{"formula": "TiSnS4", "sg": "P-3m1", "case": "+2.4% biaxial strain in the (0001) plane", "xc": "PBE+D3(BJ)", "lowest ω_opt(Γ) (< 0 if imaginary) [cm^-1]": 30.63}
{"formula": "AlGaP2", "sg": "R3m", "case": "+4.5% equibiaxial strain in (0001), other strain components zero", "xc": "PBEsol", "lowest ω_opt(Γ) (< 0 if imaginary) [cm^-1]": 95.71}